* SnHg3S4 (P-43m, No. 215), biaxial ε∥ = -1%, (001) plane: r²SCAN conduction-band effective mass 0.31 mₑ